Q: What does r2SCAN+rVV10 give for the band of the symmetric Si-C stretch of C bonded to four Si (mixed with the motion of the slab's own bonds; skeletal bend at C bonded to four Si; one mode per cell) at the reacting site after the step SiH2Cl2(g) → SiHCl2* + H* (at the two atoms of one dimer (bare Si and bare C)) on adsorbate-free Si(001)-(2x1) (supercell cross-section 2.4 nm²) (remark: the product may have lower forms)?
A: The harmonic frequency of the deuterated isotopologue (D replacing H) is 513 cm-1.